Simulation summary

Formula & Symmetry & Case & Method & Remark & Result \\
\hline
Si(100)-(2×1), with one F on each dimer atom & - & C atom (in C2H4; bonded to 2 H and C, and to Si of the surface; one of 2 alike) of reacted C2H4 (inserted into a surface Si-Si bond), coverage 0.85 per nm² & r²SCAN+rVV10 & other products may be lower & bonded C–H distance 1.10 angstrom; C–C bond length 1.53 angstrom; C(adsorbate)-Si(surface) bond distance 1.88 angstrom; height along the surface normal, measured from the adsorbate-free slab's topmost heavy atom 0.1 angstrom \\
HfO2 & Pca21 & N on O's site next to Sr on Hf's site, charge 0, spin 1/2, on the O site with 3 Hf at a mean 2.10 Å, about C1 symmetry, nucleus: O with 3 Hf at 1.99 to 2.18 Å, 2.72 Å from the atom with the most spin & r²SCAN on HSE06 geometries & the electron may be partly the host's own & ¹⁷O quadrupolar coupling constant C$_{Q}$ 0.99 MHz; net unpaired spin inside the atomic Voronoi polyhedron 0.019 electrons \\